Calculated properties

Q: What does r2SCAN give for an O atom (bonded to 1 In and 3 Zn; 2.56 Å from the defect) at interstitial H (charge -1; as H on metal; nearest metals Zn at 1.7 Å, Zn at 1.7 Å, Zn at 2.6 Å, In at 2.6 Å and In at 3.3 Å) in amorphous oxide of In and Zn in the atomic ratio 1:5 (remark: such values missed their lab check; a learned potential made the glass; usually not the lowest form at this charge; the sign means little, as η is near 1)?
A: The quadrupole coupling C_Q of ¹⁷O is -3.87 MHz and the field-gradient asymmetry η is 0.96.

Q: What does PW6B95-D3(BJ)//ωB97X-D3(BJ) give for the gas-phase reaction W(OH)F5 + H2O → W(OH)2F4 + HF (remark: the same calculation in ωB97M-V missed its lab check on activation energies)?
A: The activation enthalpy at 298 K (from separated reactants, singlet path) is 61.2 kJ/mol.

Task: estimate the rev-vdW-DF2 result for SiHCl3* → SiCl3* + H* on a RuSi(110) slab (CsCl type, Ru/Si-terminated) with a preadsorbed O coverage of 12.3 nm⁻² (0.97 nm² cell) (remark: this method missed its lab check on clean surfaces' barriers; the layer has a lower arrangement that the search missed; the barrier may be too high, as the path starts above the reactants' lowest state; the surface itself rearranges; counts from the reactant's rearranged layer; the top may be too high, as its layer is in a higher form than the reactant's; the search may have missed a lower arrangement of the layer; may include a further rebuilding of the surface; the clean surface's value is doubtful).
Answer: energy of the transition state less that on the clean surface, both relative to the gas 1.62 eV

Q: What does r2SCAN on r2SCAN+rVV10 geometries give for one H2 molecule in In2O3 in the amorphous state (at one cell's bottleneck, in a ring of 3 In and 3 O atoms, centred 1.81 Å from the nearest atom of the undisturbed glass, closest contact H to O 1.71 Å) (remark: not checked against measurements; a learned potential made the glass; for the intact gas, which may also react with the glass; the barrier is only a lower bound for its path)?
A: The barrier to permeation (highest point of the easiest path through the glass, relative to the free gas) is 2.52 eV and the barrier to diffusion (highest point of the easiest path through the glass, relative to the lowest site) is 1.84 eV.

Task: estimate the r2SCAN result for a Zn atom (with a share of the trapped electrons; neighbours O at 2.02, 2.06 and 2.10 Å; nearest metal Ga at 2.71 Å; 1.48 Å from the defect) at an O vacancy (charge 0; the missing O was bonded to 2 In, 1 Ga and 1 Zn; nearest metals Zn at 1.5 Å, Ga at 1.7 Å, In at 2.2 Å, In at 2.7 Å and In at 3.2 Å) in amorphous In-Ga-Zn oxide (In:Ga:Zn = 3:2:1) (remark: such values missed their lab check; a learned potential made the glass).
Answer: quadrupole coupling C_Q of ⁶⁷Zn 10.9 MHz and field-gradient asymmetry η 0.45

Q: What does transition-state theory on rev-vdW-DF2//r2SCAN+rVV10 give for the etch step (*N)SiF3 + HF(g) + NH3(g) → *NH + NH3(g) + SiF4(g) (HF breaking the last Si-N back bond, with NH3 as the proton's relay; once the site has reacted with 2 HF) on β-Si3N4(0001) with 6.0 F and 6.0 NH per nm² (1.50 nm² cell) (remark: r2SCAN+rVV10 missed its lab check on barriers)?
A: The log10 of the rate constant of crossing the barrier in s⁻¹ (from an intermediate, 25 °C) is -2.9, the log10 of the rate constant of crossing the barrier in s⁻¹ (from an intermediate, 250 °C) is 3.9 and the log10 of the rate constant of crossing the barrier in s⁻¹ (from an intermediate, 600 °C) is 7.6.

Task: estimate the r2SCAN on r2SCAN+rVV10 geometries result for a Cl atom (bonded to Ti of the surface) of the adsorbed product of the step TiCl4 → TiCl3* + Cl* on clean TiN(100) (coverage 0.86 per nm²) (remark: not fully relaxed in its magnetic state; the product may have lower forms).
Answer: Bader charge of Cl (ground state) -0.67 e, Bader charge of Cl (with the core hole, counting its charge) 0.00 e and adsorbate's gain of Bader electrons with the core hole (which overstates the charge transfer) 0.53

Task: estimate the LAK on r2SCAN geometries result for an O atom (neighbours Ga at 1.84 Å (which has 4 O), In at 2.13 Å (4 O), In at 2.19 Å (6 O); 3.82 Å from the defect) at an O vacancy holding one H (charge 0; as H on metal; the missing O was bonded to 2 In and 1 Zn; nearest metals Zn at 1.8 Å, In at 2.2 Å, In at 2.3 Å, Zn at 2.9 Å and Ga at 3.5 Å) in amorphous 2:1:2 indium-gallium-zinc oxide (remark: a learned potential made the glass; it may ionize in a larger cell; this form is never the stable one in HSE06).
Answer: net s spin on the atom (in its PAW sphere) 0.010 electrons and net p spin on the atom (in its PAW sphere) 0.064 electrons

Q: What does r2SCAN give for the recoil ejection of F from the surface of initially bare Ge(100), with buckled dimers (p(2×2)), then modified (added F: 7.8 per nm²) (kick along the outward normal to the F atom, which has 1 F-Ge bond to the surface and is outermost, 1.28 nm² cell at 0 K)?
A: The length of its F-Ge bond to the surface (before the kick) is 1.74 Å and the Bader charge of the kicked F (before the kick) is -0.64 e.

Task: estimate the r2SCAN on HSE06 geometries result for a carbon–gallium defect pair (C_N–Ga_Al) in AlN (charge 0, spin 1/2, about C1 symmetry, nucleus: Ga with 1 C at 1.93 Å and 3 N at 1.95 to 1.96 Å, part of the defect, 1.93 Å from the atom with the most spin).
Answer: quadrupole coupling eQVzz/h of ⁶⁹Ga -26.9 MHz and net spin on the atom (in its Voronoi cell) -0.004 electrons

Task: estimate the r2SCAN molecular dynamics result for the recoil ejection of Hf from the surface of bare a-HfO2 surface (kick along the outward normal to the Hf atom, which has 5 Hf-O bonds to the surface and lies 1.85 Å below the highest atom, 1.19 nm² cell at 0 K) (remark: not checked against measurements; may be off, as the trajectory didn't conserve energy well; a weaker kick sends it skimming sideways, and might free it in the end; a learned potential made the glass).
Answer: threshold recoil energy (at which the Hf leaves as HfO2) 19.0 eV

Q: What does r2SCAN+rVV10 give for a hexagonal wurtzite Ga0.67Sc0.33N(0001) slab between the Al-terminated (001) surfaces of two RuAl electrodes shorted together (8 cation planes thick, ordered alloy with zigzag chains of the rarer cation, CsCl-type RuAl strained to fit the film, abrupt single-domain model, planes counted from the interface that the polarization points away from) (remark: not checked against measurements)?
A: The density of states at the Fermi level in cation plane 7 is 0.020 per eV per cation and the density of states at the Fermi level in cation plane 8 is 0.092 per eV per cation.